Within r2SCAN+rVV10, an unsupported (-111) nanosheet comprising 5 cationic layers of m-HfO$_2$ (P21/c) (with 2 H2O taken up on each face per 44 Å² cell) (remark: not checked against measurements) is found to have a surface stress along the cell's 6.69 Å edge (positive if tensile) of 1.94 N/m, a surface stress perpendicular to the cell's 6.69 Å edge (positive if tensile) of 2.28 N/m and a magnitude of the shear surface stress along the cell's 6.69 Å edge of 0.70 N/m.